monoclinic Mg2Cd5S5Se2 [Cm, no. 8]
functional: DFT-HSE06
calculated minimum direct band gap: 2.242 eV
median optical transition energy: 6.818 eV

orthorhombic SiCl2F3At [Cmce, no. 64], at 0.5 GPa
functional: HSE12s+SOC
calculated minimum direct band gap: 3.409 eV
hole effective mass m_h* harmonically averaged over directions: 1.362 mₑ

triclinic C4Cl4S3 [P-1, no. 2], at 3 GPa
functional: B3PW91
calculated minimum direct band gap: 3.408 eV

borazine (BNH2), at 2 GPa
functional: HSE06+D3(BJ)
calculated minimum direct band gap: 6.548 eV
hole effective mass m_h* harmonically averaged over directions: 5.761 mₑ

SiP2O6F2 [P-3]
functional: HLE16
calculated minimum direct band gap: 7.380 eV

rhombohedral scandium iridium oxide Sc3IrO6 [R-3, no. 148]
functional: B3PW91
calculated minimum direct band gap: 4.095 eV

AuGaSTe [Cc]
functional: EV93
calculated minimum direct band gap: 1.963 eV

Ca2PbCl6 [P-31m], +1.5% biaxial strain in the (0001) plane
functional: vdW-DF-cx
calculated minimum direct band gap: 3.934 eV

LN-type ZnSnO3, +1.5% biaxial strain in the (11-20) plane, other dimensions held
functional: PBEsol+D3(BJ)
calculated minimum direct band gap: 1.122 eV
lab value: unstrained ZnSnO3 (R3c): band gap 3.4 eV

hexagonal potassium lanthanum oxide KLaO2 [P6_3/mmc, no. 194]
functional: DD-r²SCANH
calculated minimum direct band gap: 6.459 eV

tetragonal NbSbO5 [P4/nmm, no. 129], on the lattice of NbVO5
functional: sX-LDA
calculated minimum direct band gap: 4.181 eV

trigonal indium gallium aluminum arsenide In2Ga3Al3As8 [P3m1, no. 156], P3m1 order with 30% unlike pairs
functional: MGGAC
calculated minimum direct band gap: 1.385 eV

monoclinic barium strontium indium arsenide Ba2SrIn2As4 [C2/m, no. 12]
functional: WC
calculated minimum direct band gap: 0.274 eV

rhombohedral LaAlO3 [R-3c, no. 167]
functional: DD-PBE0
calculated minimum direct band gap: 5.777 eV
lab value: band gap 5.6 eV (perovskite)

orthorhombic strontium oxide SrO2 [Pnma, no. 62], +1.5% biaxial strain in the (010) plane, other dimensions held
functional: DD-r²SCANH
calculated minimum direct band gap: 6.692 eV

GaBr2I [C2/m], on the lattice of ScBr2I
functional: DD-RSH-CAM
calculated minimum direct band gap: 3.669 eV